According to DFT-r2SCAN, ZnSc₂Se₄ spinel has a density of 4.70 g/cc, an energy relative to competing phases of 14 meV/atom and a cohesive energy E_c of 4.44 eV per atom.
At the DFT-PBEsol level, Li₂SbTe₅ in No. 123 (wavelength: 800, thickness: 10) shows a polarization-dependent reflectance difference (800 nm) of 4 points.
According to DFT-r2SCAN, Rb₃NaTa₄O₁₂ in No. 38 (without spin polarization) has a density of 7.64 g/cc and a cohesive energy E_c of 6.30 eV per atom.
At the DFT-PBEsol level, Pd₄Te₃ in No. 221 shows a density of 8.62 g/cc and a total density of states (TDOS) at E_F of 0.67 per eV per atom.
At the r²SCAN+rVV10 level, Rb₃Cu₃As₂ in No. 166 shows a formation energy per atom of -0.4 eV per atom.
At the DFT-r2SCAN level, NiAs-type CoSb in P63/mmc shows a lowest principal resistivity ρ_min at 300 K (phonon scattering only) of 8.51 μΩ·cm.
According to DFT-HSE06, calcium azide in No. 70 has a cell volume per atom of 13 Å^3/atom.
According to DFT-r2SCAN, PaRuSn in No. 189 has a formation energy per atom of -0.6 eV per atom.
At the DFT-HSE06 level, plumboselite (Pb3O2(SeO3)) in Cmc21 shows a computed E_g^dir of 3.58 eV.
According to r²SCAN+rVV10, BiF₄ in No. 139 has a lowest principal plasma energy of 0.43 eV, a fraction of incident solar radiation absorbed by a flat surface of 58 %, a plasmonic quality factor −ε_1/ε_2 at 633 nm of 0.00 and a 633 nm reflectivity of 46 %.
At the DFT-r2SCAN level, YAsSe in No. 62 shows an average 400–700 nm optical absorption per particle volume for a small spherical nanoparticle in water of 12.8 μm² per μm³.
According to r²SCAN+rVV10, Na₂LiSbSe₃ in No. 198 has a magnetization M of 0.0 μ_B/atom.
At the r²SCAN+rVV10 level, Li₂PtTe in No. 194 shows a cell volume per atom of 18 Å^3/atom.
According to r²SCAN+rVV10, NaAsS₂ in No. 14 has a dn_avg/dP of 83.90 10⁻³ per GPa, a stress-optical constant C_max of 106.25 per TPa, a maximum acousto-optic figure of merit M_2 for longitudinal waves of 256.3 10⁻¹⁵ s³/kg and a largest Brillouin scattering figure of merit n⁷p²/ρv of 7564.4 10⁻⁹ m² s/kg.
At the DFT-r2SCAN level, CsNdNb₂O₇ in No. 123 shows a ferroelectric double-well depth of 0.0 meV/atom and an energy barrier for polarization reversal of 0.0 meV/atom.
According to Boltzmann equation in r²SCAN+rVV10, BaAgCuTe₂ in No. 14 (temperature: 300) has a mode-averaged phonon linewidth normalized by frequency at 300 K in r2SCAN with van der Waals corrections of 9.4 %.